formula; symmetry; case; functional; remark; result
Pd2GeSi (110) surface; P4mm, tetragonal; film 4.8 angstroms in thickness; r2SCAN+rVV10; doubtful: it includes the strain energy of another functional's geometry; surface energy 0.96 J/m²
WGe2; I4/mmm; (101) surface, 12.3 Å film; r2SCAN; -; surface energy 1.52 J/m²
YLuS3 (110) surface; Cmcm, orthorhombic; film 3.6 angstroms in thickness; r2SCAN+rVV10; -; valence band maximum below the vacuum level 5.69 eV
CaAg4P2; P42/mnm; (001) surface, 8.2 Å film; v2-sregTM; -; N(E) within ~0.2 eV of EF 0.324 states/eV per atom
Pt5S8Se2; P-3m1; Cl substituting for S (site 1 of 4), 1 in 24; r2SCAN+D3(BJ); -; "cell length a 3.588 angstrom; lattice constant c 25.78 angstrom; ⟨d⟩ from the doped site to its 3 NNs 2.561 angstrom; change in average atomic volume 0.600 %"
alpha-La2W2O9; -; Ge_W center (5-fold site), 1 of 4 replaced; HSE06; -; "calculated largest energy gap near the Fermi level 2.262 eV; calculated energy gap between occupied and unoccupied states 2.061 eV; net spin magnetic moment per cell 2 μB; highest spin magnetic moment among all atomic sites 0.630 μB"
Ag5Cu4; P-3m1; (10-10) surface, 9.6 Å film; HSE06; -; N(E) within ~0.2 eV of EF 0.246 states/eV per atom
Sc4Pd5Ag; P4/mmm, tetragonal; -; r2SCAN; -; "cell length a 3.320 angstrom; lattice constant c 15.82 angstrom; ρ 7.808 g/cc; average distance from each atom to its closest neighbor 2.809 angstrom; closest atom–atom distance 2.747 angstrom"
Cd4Zn4SSe7; P3m1, trigonal; neutral F_i center, vs. pure elements, 48 atoms/cell; HSE06; doubtful: it includes the strain energy of another functional's geometry; defect formation enthalpy ΔHf -1.14 eV
NaLi2LaP2; P-3m1; (11-20) surface, 10.7 Å film; HSE06; -; calculated Eg 1.55 eV
Pt9InSn2; P4/mmm, tetragonal; Au_Pt center (site 3 of 4), 1 of 36 replaced; rev-vdW-DF2; -; N(E) within ~0.4 eV of EF 0.417 states/eV per atom
Ba3In2Bi2Sb2; Cm, monoclinic; -; HSE06; -; calculated Eg 0.00 eV
Zr2Sn4S5ClSe6; P3m1, trigonal; dopant pair: middle; r2SCAN+D3(BJ); -; "cell length a 7.501 angstrom; lattice constant c 18.30 angstrom; closest separation of the Cl atom pair 6.168 angstrom"
IrIn5 (100) surface; I4/mcm, tetragonal; film 7.1 angstroms in thickness; r2SCAN; -; work function φ 4.09 eV
SnSSe; -; Sb_S center in a sheet, 1 of 12 replaced; r2SCAN; doubtful; electron affinity 5.71 eV
La12Y3In; P4/mmm, tetragonal; -; PBEsol; -; N(E) within ~0.4 eV of EF 1.408 states/eV per atom